| compound | case | theory | remark | result |
|---|---|---|---|---|
| Cl_O defect in a-Ga-Zn-O (Ga/Zn = 5/1) | O site with O–Ga bonds of 1.85, 1.85 and 1.89 Å before defect formation, ε_F at the CBM, μ = ½E(Cl₂) and ½E(O₂) | HSE06 | a learned potential made the glass; not checked against measurements; one site in one model; a lower form of another sort isn't counted | energy of formation for charge state +1 3.84 eV |
| corundum (aluminum(III) oxide) | Hf–N defect pair (Hf_Al–N_O), charge +1, spin 1/2, about C1 symmetry, nucleus: Al with 5 O at 1.81 to 2.04 Å and 1 N at 1.93 Å, 1.93 Å from the atom with the most spin | r2SCAN on HSE06 geometries | - | net spin within the atom's Voronoi cell -0.002 electrons |